{"compound": "molybdenum dioxide (MoO2)", "space_group": "Pbcn", "measured": "MoO2 (P21/c): density 6.47 g/cm³ (given as specific gravity), cohesive energy 6.03 eV per atom (heats of formation)", "method": "r2SCAN meta-GGA", "mass density [g/cm3]": 6.57, "cohesive energy E_c [eV atom⁻¹]": 5.83, "DOS at the Fermi level [per eV per atom]": 0.276}